First-principles data

aqueous-phase [Ag(CN)2]− (linear, singlet, ligand bound by 2 C; ligand, in any protonation state: cyanide) was studied in B3LYP-D4/C-PCM with 12 explicit outer waters, where its average Ag–C bond distance to the ligand equals 2.064 Å, its nHB donated to outer-shell waters equals 0.00 and its hydrogen-bond number NHB (donor: outer waters, acceptor: solute) equals 4.